bare monoclinic HfO2(-111), N atom (bonded to 3 H, and to Hf of the surface; donating an H bond to O) of intact adsorbed NH3, coverage 0.76 per nm²; PBEsol ΔSCF on r2SCAN+rVV10 geometries (remark: its lab check passed, but had no case like this); binding energy Eb of the nitrogen 1s level with respect to the vacuum level of the surface without adsorbates (calibrated to one measured line) 405.62 eV
NH2- and NH-covered beta-phase Si3N4(0001) (6.0 and 6.0 per nm², respectively), N atom (in C4H12HfN2; bonded to 2 C and Hf; one of 2 alike) of the adsorbed product of the step N-H* + N-Hf(NMe2)3* → (N)2Hf(NMe2)2* + HNMe2 (earlier: Hf(NMe2)4 binds at N-H and loses NMe2 as HNMe2), at a coverage of 0.67/nm²; HSE06 ΔSCF on r2SCAN+rVV10 geometries (remark: its lab check passed, but had no case like this; the product may have lower forms); binding energy Eb of the nitrogen 1s level with respect to the vacuum level of the surface without adsorbates (calibrated to one measured line) 401.65 eV; ΔBE(N 1s) vs. the substrate peak 1.21 eV
a-SiO2 with OH coverage of 4.1 nm⁻², N atom (in C5H15N2Si; bonded to 2 C and Si; accepting an H bond from O) of the adsorbed product of the step O-H* + SiMe2(NMe2)2 → O-SiMe(NMe2)2* + CH4, at a coverage of 0.69/nm²; r2SCAN ΔSCF on r2SCAN+rVV10 geometries (remark: its lab check passed, but had no case like this; one small patch, and a learned potential made the glass; the surface is metastable, as it has a lower form; the product may have lower forms); binding energy Eb of the nitrogen 1s level with respect to the vacuum level of the surface without adsorbates (calibrated to one measured line) 404.41 eV
amorphous Al2O3 film with TaN(001) top and bottom electrodes, mean line of the regular N atoms inside the electrode in a stack; LAK ΔSCF on r2SCAN geometries (remark: one small model of the interface; the stack has a lower, rebuilt form); EB(N 1s) relative to EF, calibrated to one measured peak 397.96 eV
NH2/H-terminated AlN(10-10) (one NH2 on each top-layer Al, one H on each top-layer N), surface N atom (bonded to 3 H and Al; donating an H bond to F, donating an H bond to N; 0.1 Å above the adsorbate-free surface's top heavy atom) beside the adsorbed product of the step N-H* + WF6 → N-WF5* + HF, at a coverage of 1.08/nm²; r2SCAN ΔSCF on r2SCAN+rVV10 geometries (remark: its lab check passed, but had no case like this; the product may have lower forms); binding energy Eb of the nitrogen 1s level with respect to the vacuum level of the surface without adsorbates (calibrated to one measured line) 404.15 eV; ΔBE(N 1s) vs. the substrate peak 3.28 eV; N 1s XPS shift due to initial-state effects, measured from the substrate's own peak 1.85 eV; final-state term of ΔEB(N 1s) relative to the substrate peak 1.43 eV
bare (110) face of NiAl, N atom (bonded to 2 H and N, and to Al of the surface) of intact adsorbed N2H4, at a coverage of 1.08/nm²; r2SCAN ΔSCF on r2SCAN+rVV10 geometries (remark: its lab check passed, but had no case like this); EB(N 1s) (EF = 0, calibrated to one experimental line) 400.88 eV
hydroxylated (-111) surface of monoclinic ZrO2 with 4.5 bridging OH groups per nm², N atom (bonded to 2 C and Si, and to Zr of the surface; one of 2 alike) of intact adsorbed SiMe2(NMe2)2, at a coverage of 0.75/nm²; HSE06 ΔSCF on r2SCAN+rVV10 geometries (remark: its lab check passed, but had no case like this; a bond of the surface opens); binding energy Eb of the nitrogen 1s level with respect to the vacuum level of the surface without adsorbates (calibrated to one measured line) 403.96 eV
bare (100) face of TiN, surface N atom (bonded to 5 Ti, and to Si of the adsorbate; 0.3 Å above the adsorbate-free surface's top heavy atom) beside intact adsorbed SiCl4, at a coverage of 0.86/nm²; RPBE ΔSCF on r2SCAN+rVV10 geometries (remark: its lab check passed, but had no case like this; at best metastable, as a reacted form is lower); EB(N 1s) (EF = 0, calibrated to one experimental line) 397.58 eV; ΔBE(N 1s) vs. the substrate peak 0.36 eV
a-InGaZnO4 with OH coverage of 6.9 nm⁻², N atom (bonded to 2 C and Si, and to Zn of the surface) of intact adsorbed SiMe2(NMe2)2, at a coverage of 0.86/nm²; PBEsol ΔSCF on r2SCAN+rVV10 geometries (remark: its lab check passed, but had no case like this; one small patch, and a learned potential made the glass; the surface is metastable, as it has a lower form; a bond of the surface opens); binding energy Eb of the nitrogen 1s level with respect to the vacuum level of the surface without adsorbates (calibrated to one measured line) 404.12 eV
bare C54-TiSi2(001), N atom (bonded to H and 2 C, and to Ti of the surface) of intact adsorbed pyrrole, coverage 0.64 per nm²; PBEsol ΔSCF on r2SCAN+rVV10 geometries (remark: its lab check passed, but had no case like this; the thin slab distorts; the surface is metastable, as it has a lower form); EB(N 1s) (EF = 0, calibrated to one experimental line) 400.24 eV
dimerized Si(100) (2×1) fully covered by OH/H pairs, one per dimer, with the OH groups in line along one side of the row, N atom (in N2, which has no bond to the surface; bonded to N; one of 2 alike) of reacted N2O (split into N2 (with no bond to the surface) and O (on Si)), at a coverage of 0.85/nm²; r2SCAN ΔSCF on r2SCAN+rVV10 geometries (remark: other products may be lower; less sure, as electrons probably drifted into a level that the hole pulls down; a charge-transfer final state, so the main line may lie higher); binding energy Eb of the nitrogen 1s level with respect to the vacuum level of the surface without adsorbates (calibrated to one measured line) 405.78 eV
gaseous (tert-butylimido)tris(dimethylamido)tantalum (Ta(NtBu)(NMe2)3), N atom (bonded to C and Ta), gas phase, single molecule; PBEsol ΔSCF on r2SCAN+rVV10 geometries (remark: its lab check passed, but lacked some of these elements); EB(N 1s) (E_vac = 0, calibrated to one experimental line) 401.91 eV; N 1s BE shift from N with 3 bonded H neighbors in NH3 vapor -3.61 eV
clean (0001) surface of ruthenium, N atom (in C4H10NSi; bonded to 2 C and Si, and to Ru of the surface) of reacted SiH3(NEt2) (split into C4H10NSi (on Ru) and 3 × H (on Ru)), at a coverage of 0.99/nm²; RPBE ΔSCF on r2SCAN+rVV10 geometries (remark: its lab check passed, but had no case like this; other products may be lower); EB(N 1s) (EF = 0, calibrated to one experimental line) 398.56 eV
Si3N4 on the polar faces of Al0.25Ga0.75N, mean line of the regular N atoms inside the amorphous Si3N4 in a stack; HSE06 ΔSCF (remark: one small model of the interface; includes this model's interface dipole); N 1s binding energy relative to the Al0.25Ga0.75N VBM, calibrated to one measured peak 395.16 eV
clean (111) surface of copper, N atom (bonded to C) of intact adsorbed CN, at a coverage of 1.14/nm²; PBEsol ΔSCF on r2SCAN+rVV10 geometries (remark: its lab check passed, but had no case like this); EB(N 1s) (EF = 0, calibrated to one experimental line) 396.55 eV
clean (010)-oriented NiSi surface (Pnma convention, b shorter than a and c), N atom (bonded to 2 C and Si; one of 2 alike) of intact adsorbed SiH(NMe2)3, at a coverage of 0.89/nm²; PBEsol ΔSCF on r2SCAN+rVV10 geometries (remark: its lab check passed, but had no case like this; the thin slab distorts; the surface is metastable, as it has a lower form; at best metastable, as a reacted form is lower; the hole is probably overscreened in this small cell); EB(N 1s) (EF = 0, calibrated to one experimental line) 398.95 eV
gaseous (ethyldimethylamine)trihydridoaluminium (AlH3(NEtMe2)), N atom (bonded to 3 C and Al), gas phase, single molecule; HSE06 ΔSCF on r2SCAN+rVV10 geometries (remark: its lab check passed, but lacked some of these elements); EB(N 1s) (E_vac = 0, calibrated to one experimental line) 406.40 eV; N 1s BE shift from N with 3 bonded H neighbors in NH3 vapor 0.88 eV
bare W(110), N atom (bonded to 2 H and N, and to W of the surface; one of 2 alike) of intact adsorbed N2H4, coverage 0.88 per nm²; r2SCAN ΔSCF on r2SCAN+rVV10 geometries (remark: its lab check passed, but had no case like this); EB(N 1s) (EF = 0, calibrated to one experimental line) 401.26 eV
clean (110) surface of molybdenum, N atom (in C2H6N; bonded to 2 C, and to 2 Mo of the surface) of the adsorbed product of the step Ta(NMe2)5 → Ta(NMe2)4* + NMe2*, at a coverage of 0.89/nm²; r2SCAN ΔSCF on r2SCAN+rVV10 geometries (remark: its lab check passed, but had no case like this; the product may have lower forms); EB(N 1s) (EF = 0, calibrated to one experimental line) 398.60 eV
surface-hydroxylated anatase TiO2(001) (4.7 OH_t/nm²), N atom (in C4H12N2Ti; bonded to 2 C and Ti, and to Ti of the surface) of the adsorbed product of the step O-H* + O-Ti(NMe2)3* → (O)2Ti(NMe2)2* + HNMe2 (earlier: Ti(NMe2)4 binds at O-H and loses NMe2 as HNMe2), at a coverage of 0.78/nm²; PBEsol ΔSCF on r2SCAN+rVV10 geometries (remark: its lab check passed, but had no case like this; the real surface's full reconstruction is left out; the product may have lower forms); binding energy Eb of the nitrogen 1s level with respect to the vacuum level of the surface without adsorbates (calibrated to one measured line) 403.76 eV
clean (111) surface of iridium, N atom (in C2H6N; bonded to 2 C, and to Ir of the surface) of reacted ZrCp(NMe2)3 (split into C9H17N2Zr (on Ir) and C2H6N (on Ir)), at a coverage of 0.98/nm²; r2SCAN ΔSCF on r2SCAN+rVV10 geometries (remark: its lab check passed, but had no case like this; other products may be lower); EB(N 1s) (EF = 0, calibrated to one experimental line) 397.52 eV
gaseous tetrakis(ethylmethylamido)zirconium (Zr(NEtMe)4), N atom (bonded to 2 C and Zr; one of 4 alike), gas phase, single molecule; HSE06 ΔSCF on r2SCAN+rVV10 geometries (remark: its lab check passed, but lacked some of these elements); EB(N 1s) (E_vac = 0, calibrated to one experimental line) 402.67 eV; N 1s BE shift from N with 3 bonded H neighbors in NH3 vapor -2.85 eV
a-Al2O3 with OH coverage of 7.2 nm⁻², N atom (bonded to 2 N) of intact adsorbed benzotriazole, at a coverage of 0.90/nm²; PBEsol ΔSCF on r2SCAN+rVV10 geometries (remark: its lab check passed, but had no case like this; one small patch, and a learned potential made the glass; the surface is metastable, as it has a lower form); binding energy Eb of the nitrogen 1s level with respect to the vacuum level of the surface without adsorbates (calibrated to one measured line) 406.15 eV
gaseous butylamine (BuNH2), N atom (bonded to 2 H and C), gas phase, single molecule; r2SCAN ΔSCF on r2SCAN+rVV10 geometries; EB(N 1s) (E_vac = 0, calibrated to one experimental line) 404.75 eV; N 1s BE shift from N with 3 bonded H neighbors in NH3 vapor -0.77 eV; N 1s binding-energy shift excluding final-state relaxation, relative to N coordinated to 3 H in gaseous NH3 -0.02 eV; final-state relaxation contribution to the N 1s chemical shift from nitrogen bonded to 3 hydrogen atoms in the free NH3 molecule -0.75 eV